Computed values

Compound	Symmetry	System	Theory	Remark	Result	observed
SnGe	P3m1, #156	-	DFT (PBE)	-	DOS near E_F (about ±0.2 eV) 0.117 states/eV per atom	-
half-Heusler YPtSb	-	Hf on the Y site (Hf_Y), 1 in every 8 substituted	PW91	doubtful: it includes the strain energy of another functional's geometry	energy of substitution 1.38 eV	-
GaS	-	neutral Ga-on-S antisite (Ga_S) in a sheet, 36-atom simulation cell	DFT (LDA)	doubtful	M_tot per cell 0.999 Bohr magnetons	-
PtPd2	P-3m1, #164	neutral missing Pd atom (V_Pd) (next to 9 Pd and 3 Pt), 24-atom simulation cell	DFT (PBE)	doubtful	DOS near E_F (about ±0.4 eV) 1.554 states/eV per atom	-
Hf3ZrAl12	Amm2, #38	-	MACE-MPA-0 (machine-learned potential)	-	G_Hill 81.03 GPa; polycrystalline Young's modulus (Hill) 198.7 GPa; largest normal-mode wavenumber at the simulation cell's Brillouin-zone center 380.6 cm-1; enthalpy of mixing ΔH_mix from the I4/mmm end members ZrAl3 and HfAl3 -0.166 meV atom⁻¹; Poisson's ratio (Hill) 0.226; polycrystalline longitudinal elastic wave velocity v_l 6.274 km/s	-
dhcp K(10-10)	P6_3/mmc, #194	t_film = 12.2 Å	DFT (r2SCAN)	doubtful: it includes the strain energy of another functional's geometry	surface energy per unit area 0.12 J/m2	K (Im-3m): mean surface energy = 0.12 J/m²
HfTiGe2Si2(100)	C2, #5	t_film = 8.7 Å	PW91	doubtful: it includes the strain energy of another functional's geometry	surface energy per unit area 1.45 J/m2	-
TaMo4(110)	I4/m, #87	t_film = 14.9 Å	rev-vdW-DF2	doubtful: it includes the strain energy of another functional's geometry	surface energy per unit area 3.45 J/m2	-
LaIrSi3	I4mm	neutral Ir-on-La antisite, 25-atom cell	DFT (r2SCAN)	-	mean radial shift ⟨Δr⟩ of the defect's first neighbours (negative if inward) -0.025 Å; maximum atomic displacement in the host lattice 0.155 Å	-
VBr3	-	sheet	DFT (r2SCAN)	doubtful: it includes the strain energy of another functional's geometry	formation energy -1.28 eV per atom	-
Sb3GaSe4Te2	Cm, #8	-	DFT (LDA)	doubtful: it includes the strain energy of another functional's geometry	formation energy -0.21 eV per atom	-
epsilon-Au3In	-	-	DFT (PBEsol)	-	DOS near E_F (about ±0.4 eV) 0.290 states/eV per atom	-
CoAg(11-20)	P-6m2, #187	t_film = 8.1 Å	RPBE	-	net magnetization 0.86 μB per atom	-
Pt3PdGeSi3	Pm, #6	-	LAK	doubtful: it includes the strain energy of another functional's geometry	formation energy -0.50 eV per atom	-
YTeCl(11-20)	P6_3mc, #186	t_film = 4.2 Å	HSE06@PBE	-	E_vac − E_VBM 6.15 eV	-
Hf2ZrSe6	C2/m, #12	sheet, 2L	PBE+D3(BJ)	-	cleaving energy 0.45 J/m2	-